Crystal; Space group; Case; Theory; Remark; Calculated electronic band gap [eV]; experiment
KAgF2; Pmma; -; hybrid DFT (HSE06); -; 3.1; -
Y₃PtIn₃Sn₂; -; slab model of the (101̄0) surface, thickness: approx. 13 Å, indexing: ordered cell, substitution: Pb for outermost Sn; HSE12s+SOC; -; 0.0; -
TeSe2; R-3m; -; rSCAN; -; 0.3; -
L12 PdCu3; Pm-3m; (311) surface, 5.5 Å film; DFT (PBEsol); -; 0.0; bulk PdCu3 (Fm-3m): band gap = 0 eV (a metal, no gap)
MgZrNi₂Bi₂; I4̄2d; (110) facet, 8.7 Å thick; DFT (r2SCAN); doubtful: the gap is so narrow that the bands may be crossed or inverted; 0.1; -
Ba5P4; Cmce; (001) surface, 12.5 Å film; DFT (r2SCAN); -; 0.9; -
Y₅Bi₄Te; I4/m; (110) facet, 13.9 Å thick; hybrid DFT (HSE06); -; 0.0; -
NbNiAl₂; P4/mmm; -; hybrid DFT (HSE06); -; 0.0; -
SnGeSi4N8; Pm; -; hybrid DFT (HSE06); -; 4.3; -
Cs₂KMoBr₆; Fm3̄m; -; DD-r2SCANH; -; 5.1; -
ZrSnSe4; Cmc21; -; DFT (LDA); -; 0.3; -
GaGeSb; R3̄m; -; HSE12; -; 0.0; -
Pd₂In; Pnma; (001) facet, 8.2 Å thick; DFT (r2SCAN); -; 0.0; -
Ta₄VMo; I4/mmm; -; HISS; -; 0.0; -
ordered Mg₀.₅Hg₀.₅Se; Pna2₁; (100) facet, 11.1 Å thick; DFT (PBEsol); -; 1.3; -
KCdSbCl₆; P312; -; N12-SX; -; 4.4; -